| compound | space group | method | elastic constant C44 [GPa] | polycrystalline Poisson's ratio ν (Hill average) | vL (polycrystal) [km/s] | isotropic aggregate VS [km/s] | ΘD (elastic) [K] |
|---|---|---|---|---|---|---|---|
| Ru4IrNi | P3m1, trigonal | PET-OMat-S (machine-learned potential) | 116.9 | 0.282 | 5.935 | 3.270 | 455.6 |